DFT results

hexagonal AlSe (aluminum monoselenide) in P6_3mc, No. 186, Br replacing Se (BrSe) (site 4 of 4), 1 in 24
functional: r²SCAN+D3(BJ)
unit-cell parameter a: 3.734 angstrom
lattice parameter c: 32.92 angstrom
average distance from the impurity site to the 3 nearest atoms: 2.646 angstrom
ΔV_atom/V_atom: -0.222 %